With PBE+U, we obtain for CoAg$_3$Na$_3$O$_4$ in #186 a volume of 14.3 Å³/atom.
With MACE-MPA-0+D3(BJ) (machine-learned potential), we obtain for Sc2YAlO6 in R3 a shear modulus (Hill average) of 84.27 GPa, a Young's modulus (Hill average) of 215.8 GPa, an elastic constant C11 of 320.8 GPa, an elastic constant C12 of 144.0 GPa, an elastic constant C13 of 100.9 GPa and an elastic constant C33 of 199.8 GPa.
With rev-vdW-DF2, we obtain for GaInSe$_2$ in #160 (uniaxially strained by +4.5% along [1$\bar{1}$00], zero transverse strain) (remark: doubtful: the gap is so narrow that the bands may be crossed or inverted) a calculated band gap of 0.09 eV.
Calculations on WSTe in #160 (R3m-type order, 40% pairs of dissimilar atoms) with MACE-MPA-0+D3(BJ) (machine-learned potential) yield a volume of 21.2 Å³/atom.